Computed values

* clean Si(001) 2×1, neutral Sb atom on Si's site, slab model with a 2.36 nm² lateral cell: r2SCAN+rVV10 average Sb–host bond length for Sb in the sixth atomic layer 2.56 Å, mean length of the Sb atom's bonds to the host (in the ninth atomic layer) 2.55 Å